First-principles data

polar orthorhombic (Pca21) Hf0.5Zr0.5O2 with La on 6.25% of the cation sites, Y on 6.25% of the cation sites and compensating vacancies on 3.12% of the O sites, stress-free, one quasi-random Hf14Zr14La2Y2O62 cell / DFT (PBEsol) (remark: not checked against measurements) / a-axis lattice parameter 5.262 Å / lattice parameter b 5.090 Å / unit-cell edge c 5.141 Å